crystal	system	method	remark	result
a free-standing (111) film of 5 cation layers cut from monoclinic (P21/c) ZrO2	at -3% biaxial strain, bare	r2SCAN on r2SCAN+rVV10 geometries	not checked against measurements	surface formation energy (mean of both faces, relative to the equally strained crystal) 1.23 J m-2; ΔE vs. unstrained bulk m-phase (P21/c) 436.0 meV per cation; bulk energy change from the unstrained monoclinic (P21/c) phase to the parent crystal at the slab's strain 78.1 meV per cation; size of the vacuum-level shift from one face to the other 0.00 eV
free-standing α-Al2O3(0001) slab (corundum, R-3c) with 8 cation layers	indexed on a 4.8 × 4.8 × 13.0 Å cell, with 1 H2O taken up on each face per 20 Å² cell	r2SCAN+rVV10	this method missed its lab check	surface formation energy (mean of both faces, relative to the crystal and free H2O at 0 K) 0.70 J m-2; mean H2O uptake energy per molecule, relative to the adsorbate-free film (negative if downhill) -1.774 eV
a free-standing (-111) film of 5 cation layers cut from monoclinic (P21/c) Hf0.5Zr0.5O2	Hf and Zr in alternate planes, at -1.5% biaxial strain, bare	one-shot HSE06 on r2SCAN+rVV10 orbitals and geometries	not checked against measurements	surface formation energy (mean of both faces, relative to the equally strained crystal) 1.02 J m-2; ΔE vs. unstrained bulk m-phase (P21/c) 295.8 meV per cation; bulk energy change from the unstrained monoclinic (P21/c) phase to the parent crystal at the slab's strain 24.2 meV per cation
unsupported (-111) nanosheet comprising 3 cationic layers of m-HfO2 (P21/c)	in-plane lattice relaxed, with areas as cut, bare	r2SCAN+rVV10	not checked against measurements	surface formation energy (mean of both faces) 1.45 J m-2; total energy relative to the bulk m-phase (P21/c) 657.3 meV per cation; size of the vacuum-level shift from one face to the other 0.00 eV